| formula | symmetry | case | functional | remark | result |
|---|---|---|---|---|---|
| monoclinic InAl5 | C2/m | +1.5% uniaxial strain along [001] | DFT (PBE) | - | longest distance from Al to its first shell of neighbours 3.181 Å; mean transverse strain -0.587 % |
| IrCoSi4 | R-3m | at 2 GPa | SevenNet-0 (machine-learned potential) | - | volume 14.2 Å³/atom |
| tetragonal tungsten triselenide (WSe3) | P-421m | -0.8% biaxial strain in the (001) plane | GFN1-xTB (tight binding) | doubtful: it relaxed to a cell whose proportions differ from the given one's by over 8% | energy relative to the unstrained cell 0.177 meV/atom; mean in-plane stress, positive in tension -0.101 GPa |
| monoclinic In6N5As | Cm | - | DFT (r2SCAN) | - | density 6.631 g/cm³; mean distance to the nearest neighbour 2.204 Å; lattice constant a 13.60 Å; lattice constant b 3.631 Å; lattice constant c 8.757 Å; β of the conventional cell 105.0 ° |
| ordered W0.5Mo0.5Se2 | - | freestanding sheet | DFT (PBEsol) | - | lattice constant a 3.270 Å; lattice constant b 5.664 Å; mean distance to the nearest neighbour 2.518 Å; height between the outermost atoms 3.335 Å; shortest distance from W to its first shell of neighbours 2.517 Å; longest distance from W to its first shell of neighbours 2.521 Å |
| rhombohedral ordered In0.5Ga0.5AlO3 | R3 | -1.2% uniaxial strain along [0001] | DFT (PBEsol) | - | mean transverse strain 0.240 % |
| InGaPSb | P3m1 | +2.4% biaxial strain in the (0001) plane, other dimensions held | DFT (PBE) | - | lowest optical phonon at the zone centre (negative if imaginary) 44.95 cm⁻¹ |
| TiSiC2 | P-4m2 | - | DFT (PBEsol) | - | density 3.568 g/cm³; mean distance to the nearest neighbour 1.937 Å; lattice constant a 3.178 Å; lattice constant c 4.607 Å; mean distance from the Ti site to its 4 nearest neighbours 2.018 Å |